r²SCAN predicts that As4BaCoFe3K [Ccc2] has a compression modulus of 49 GPa. r2SCAN+U gives Cr2MnO6 [P42/mnm] a compression modulus of 245 GPa. r2SCAN+rVV10 gives BiCdNa [Pnma] a compression modulus of 32 GPa. r²SCAN predicts that orthorhombic-II zirconia has a compression modulus of 240 GPa. In the lab, ZrO2 (Pnma) shows a bulk modulus of 332 GPa (cotunnite, high-pressure phase).